crystal; symmetry; method; result
SrNi4Al8 intermetallic; No. 139; DFT-r2SCAN; "Sr 4d projected DOS at the Fermi level (states/eV per Sr atom) 0.30; Ni 3d projected DOS at the Fermi level (states/eV per Ni atom) 0.39; Al 3p projected DOS at the Fermi level (states/eV per Al atom) 0.18"
NaPdO(AsO4); No. 15; DFT-r2SCAN; "Pd 4d projected DOS at the Fermi level (states/eV per Pd atom) 0.58; As 4s projected DOS at the Fermi level (states/eV per As atom) 0.021; As 4p projected DOS at the Fermi level (states/eV per As atom) 0.025; O 2p projected DOS at the Fermi level (states/eV per O atom) 0.18"
La6Pt2Sn intermetallic; No. 71; DFT-r2SCAN; "La 5d projected DOS at the Fermi level (states/eV per La atom) 0.98; La 4f projected DOS at the Fermi level (states/eV per La atom) 0.11; Pt 5d projected DOS at the Fermi level (states/eV per Pt atom) 0.16; Sn 5s projected DOS at the Fermi level (states/eV per Sn atom) 0.029; Sn 5p projected DOS at the Fermi level (states/eV per Sn atom) 0.34"
Ca2Ag2Al intermetallic; No. 71; DFT-r2SCAN; "Ca 3d projected DOS at the Fermi level (states/eV per Ca atom) 0.34; Ag 4d projected DOS at the Fermi level (states/eV per Ag atom) 0.043; Al 3p projected DOS at the Fermi level (states/eV per Al atom) 0.74"
BaCrS3 (barium chromium sulfide); No. 194; DFT-r2SCAN; "Ba 5d projected DOS at the Fermi level (states/eV per Ba atom) 0.13; Cr 3d projected DOS at the Fermi level (states/eV per Cr atom) 0.71; S 3p projected DOS at the Fermi level (states/eV per S atom) 1.07"
FeRu3Ga2 intermetallic; No. 123; DFT-r2SCAN; "Fe 3d projected DOS at the Fermi level (states/eV per Fe atom) 0.39; Ru 4d projected DOS at the Fermi level (states/eV per Ru atom) 1.27; Ga 4s projected DOS at the Fermi level (states/eV per Ga atom) 0.010; Ga 4p projected DOS at the Fermi level (states/eV per Ga atom) 0.12"
RuAl8 intermetallic; No. 139; DFT-r2SCAN; "Ru 4d projected DOS at the Fermi level (states/eV per Ru atom) 0.64; Al 3p projected DOS at the Fermi level (states/eV per Al atom) 0.26"
Tb3Pd7P4 (terbium palladium phosphide); No. 12; DFT-r2SCAN; "Tb 5d projected DOS at the Fermi level (states/eV per Tb atom) 0.41; Pd 4d projected DOS at the Fermi level (states/eV per Pd atom) 0.48; P 3p projected DOS at the Fermi level (states/eV per P atom) 0.61"